Simulation summary

r2SCAN+D3(BJ)+SOC gives β-oxygen (at 1 GPa) a largest single-site spin moment (m_max) of 0.831 μB and a maximum on-site orbital magnetic moment (absolute value) of 0.000 μB.

PET-OMat-S (machine-learned potential) gives CoAg4Cu3 in Pm a bulk modulus of 109 GPa.

MACE-MPA-0 (machine-learned potential) predicts that Sr₄Cu₄TeSSe₄ in P1̄, triclinic has a bulk modulus of 37 GPa.

PBEsol+DMFT predicts that Heusler MnFe₂Si has a largest persistent d-electron local moment in the paramagnet of 2.705 μB and a largest instantaneous d-electron local moment of 3.042 μB.

vdW-DF3-opt1 predicts that SrSb₄O₆Br₂ in I4/mmm, tetragonal (+0.75% biaxial strain in the (001) plane) has a volume per atom of 17.8 Å^3/atom.

DFT (PBEsol) predicts that W₇Ge in I4/mmm, tetragonal has a N(E) within ~0.2 eV of E_F of 0.524 states/eV per atom.

rev-vdW-DF2 gives zirconium(IV) molybdate (ZrMo₂O₈) in P3̄m1, trigonal (-1% uniaxial strain along [11-20]) an electron effective mass of 0.87 m_e.

DFT (PBEsol) predicts that U₂RuGa₈ in P4/mmm, tetragonal (+2.4% uniaxial strain along [001], other dimensions held) (remark: not the ground state) has an avg. NN distance r_NN of 2.770 Å, a shortest U nearest-neighbour distance of 2.960 Å and a d_max from U to its first coordination shell of 3.433 Å.

hybrid DFT (HSE06) gives Cr3W3Ge2 in R32 a lowest zone-center optical phonon frequency (negative if imaginary) of 127.7 cm-1.

DFT (r2SCAN) predicts that Nb₆PdPt in Pm3̄, cubic (remark: doubtful) has a N(E) within ~0.2 eV of E_F of 1.168 states/eV per atom.

DFT (PBEsol) gives Ca₂ZrO₄ in I4/mmm, tetragonal a lowest zone-center optical phonon frequency (negative if imaginary) of -140.3 cm-1, an average ε_∞ of 4.301, an isotropically averaged refractive index n(λ → ∞) of 2.074 and a double refraction (n_e − n_o) of 0.060.

DFT (PBEsol) predicts that BiSb₃Se₆ in C2/c, monoclinic has a N(E) within ~0.4 eV of E_F of 0.430 states/eV per atom.

DFT (PBEsol) predicts that Sr₂LuAsO₆ in C2/m, monoclinic (remark: without LO-TO splitting) has a highest phonon wavenumber at q = 0 (without LO–TO splitting) of 773 cm-1.

hybrid DFT (HSE06) gives kesterite copper zinc tin sulfide (at 4 GPa) a relative volume variation of -4.828 %.

hybrid DFT (HSE06) predicts that disodium oxide (Na₂O) in Fd3̄m, cubic (+2% biaxial strain in the (111) plane) has a calculated band gap E_g of 2.27 eV.

r2SCAN+rVV10 predicts that Hf₃WS₆Se₂ in C2/m, monoclinic has a volume per atom of 21.8 Å^3/atom.